Simulation summary

PBEsol gives SnSSe in Cc (-0.8% uniaxial strain along [010]) a mean electron mass of 0.22 m_e.
mBJ gives NaLi3H4 in Pmmm (+1.5% biaxial strain in the (100) plane, other dimensions held) a mean electron mass of 0.54 m_e.
PBEsol gives Ga3AlN4 in Amm2 a mean electron mass of 0.20 m_e.
PBE predicts that ScBa2NbO6 in P4/mmm (+3% biaxial strain in the (001) plane) (remark: doubtful) has a mean electron mass of 0.48 m_e.
PBE predicts that Ca4SnPbO8 in P2/m (-2% biaxial strain in the (100) plane) has a mean electron mass of 0.43 m_e.
r2SCAN predicts that Al5BN6 in P3m1 (at 7.5 GPa) has a mean electron mass of 0.38 m_e.
r2SCAN gives InAlO3 in R32 (+1% biaxial strain in the (0001) plane) a mean electron mass of 0.28 m_e.
LDA predicts that InScO3 in P3m1 (+2.4% biaxial strain in the (11-20) plane) has a mean electron mass of 0.33 m_e.
PBEsol gives cubic perovskite yttrium monoaluminate in Pm-3m a mean electron mass of 0.45 m_e.
PBE predicts that BaSrZr2O6 in P4/mmm (+0.8% uniaxial strain along [100]) has a mean electron mass of 0.47 m_e.
PBE predicts that Sr2MnSnO6 in I4/m has a mean electron mass of 0.84 m_e.
AM05 gives NiSnO3 (nickel(II) stannate) in R-3 a mean electron mass of 0.24 m_e.
rev-vdW-DF2 gives WMoSTe3 in Pmc21 (+1% biaxial strain in the (001) plane) a mean electron mass of 0.60 m_e.
LDA predicts that Ge3Si3N8 in C2 (+2% biaxial strain in the (010) plane, other dimensions held) has a mean electron mass of 0.33 m_e.
r2SCAN gives YLuO3 in R32 a mean electron mass of 0.45 m_e.
r²SCAN+rVV10 gives YScAl2N4 in Pmm2 a mean electron mass of 0.37 m_e.